DFT results

1. fluorite-type CoSi₂ (No. 225), diffusion of Co-site Ti via Co vacancies, path: the lowest for long-range travel: RPBE (remark: not checked against measurements) ΔP_min, lowest principal value of the transition-state elastic dipole tensor less the orientational average of the ground-state one (P > 0 for expansion) -0.1 eV, middle eigenvalue of ΔP = P_saddle − ⟨P_ground state⟩, with ⟨ ⟩ the average over orientations (positive for lattice expansion) 9.4 eV, highest principal value of the activation elastic dipole tensor (saddle point minus orientation-averaged ground state, positive for expansion) 12.7 eV
2. cubic W (No. 229), compressive loading in the [111] direction, uniaxial stress state: r²SCAN minimum phonon frequency over q-points commensurate with a small supercell at a compressive strain of 12% (excluding acoustic modes at Γ, imaginary given as negative) 3.36 THz, minimum phonon frequency over q-points commensurate with a small supercell at a compressive strain of 16% (excluding acoustic modes at Γ, imaginary given as negative) 1.86 THz